DFT (r2SCAN) gives Ta₆O (tantalum oxide) [No. 12] an a-axis length of 4.877 Å, a length of lattice vector b of 9.642 Å, a cell parameter along the c axis of 4.869 Å, a calculated density of 16.06 g cm⁻³, a mean nearest-neighbour (NN) spacing of 2.172 Å and a lattice angle β of the conventional cell of 95.75 degrees.